According to r2SCAN+SOC, RuMo₅ (P4/mmm) has a DOS within ~0.2 eV of EF of 0.987 states/eV per atom. According to r²SCAN, ordered Ti₀.₂₅Zr₀.₇₅ (Pm3̄m) has a DOS within ~0.2 eV of EF of 1.515 states/eV per atom, an average Fermi velocity of 3.929 10⁵ m/s, an isotropically averaged Drude plasma energy of 5.838 eV, a Drude ħω_p (ab-plane component) of 5.845 eV, an intraband plasma energy for polarisation parallel to the c axis of 5.825 eV and a mean ρ0 × λ over crystal directions of 6.403 10⁻¹⁶ Ω m². According to r²SCAN, V6CN2 (P-31m) has a DOS within ~0.2 eV of EF of 0.488 states/eV per atom. According to MS2, Ti₂NAs (P6₃/mmc) (cell parameters taken from Ti₂NP) has a DOS within ~0.2 eV of EF of 0.299 states/eV per atom. At the HSE level, Ga₃InBa (I4̄m2) shows a DOS within ~0.2 eV of EF of 0.211 states/eV per atom. According to GGA-PBEsol, InSr₂Ba (I4/mmm) has a DOS within ~0.2 eV of EF of 0.933 states/eV per atom, an arithmetic mean of the Voigt and Reuss shear moduli of 10.15 GPa, a Hill-averaged Young's modulus of 25.26 GPa, a C11 of 32.94 GPa, a C12 of 5.71 GPa and a C13 of 12.82 GPa. According to DFT-LDA, Al₂SrSb₂ (R3̄m) has a DOS within ~0.2 eV of EF of 0.037 states/eV per atom. According to SCAN, Nb₂TaC (P6₃/mmc) has a DOS within ~0.2 eV of EF of 0.933 states/eV per atom. According to DFT-LDA, Zn₃Hf (Pm3̄m) has a DOS within ~0.2 eV of EF of 0.607 states/eV per atom and an average Fermi velocity of 4.849 10⁵ m/s. According to HSE, Au₂Pd₃Mg (P3̄m1) has a DOS within ~0.2 eV of EF of 0.171 states/eV per atom, an arithmetic mean of the Voigt and Reuss shear moduli of 36.10 GPa, a Hill-averaged Young's modulus of 99.68 GPa, a C11 of 223.3 GPa, a C12 of 111.8 GPa and a C13 of 79.69 GPa. According to DFT-LDA, GaZnZr (F4̄3m) has a DOS within ~0.2 eV of EF of 0.537 states/eV per atom and an average Fermi velocity of 4.795 10⁵ m/s. According to GGA-PBEsol, ordered Mg₀.₂₅Cd₀.₂₅Zn₀.₅ (I4̄m2) has a DOS within ~0.2 eV of EF of 0.321 states/eV per atom, an average Fermi velocity of 11.89 10⁵ m/s, an arithmetic mean of the Voigt and Reuss shear moduli of 10.82 GPa, a Hill-averaged Young's modulus of 30.67 GPa, a C11 of 78.04 GPa and a C12 of 62.84 GPa. According to r2SCAN+D3(BJ), CuScY (P4/nmm) has a DOS within ~0.2 eV of EF of 1.163 states/eV per atom. At the r²SCAN level, La₂BaO₂ (I4/mmm) shows a DOS within ~0.2 eV of EF of 0.881 states/eV per atom. According to HISS, Sc₂S (P4/nmm) (+1.5% (100) biaxial strain) has a DOS within ~0.2 eV of EF of 0.530 states/eV per atom, a strain energy per atom of 4.299 meV/atom and an average in-plane normal stress (+ tensile, − compressive) of 2.246 GPa. According to SOGGA, AlRu₄Mo₃ (Cmmm) has a DOS within ~0.2 eV of EF of 0.625 states/eV per atom.